Calculated properties

Q: What does DFT-LDA give for yttrium-doped HfO2, antipolar orthorhombic phase (Pbca), 6.25% of cation sites doped, 1.56% of oxygen sites vacant as compensation (clamped to the polar phase's (111) plane at -2% biaxial strain, in its own lowest orientation, one quasi-random Hf30Y2O63 cell) (remark: not checked against measurements)?
A: The ΔE vs. polar Pca21 film is -11.3 meV per formula unit.

Task: estimate the binary-encounter-Bethe (BEB) theory on G0W0 levels//ωB97X-D3(BJ) result for gaseous BO (name: boron monoxide) (remark: this method missed its lab check).
Answer: maximum total electron ionization cross section σ_max 3.21 Å²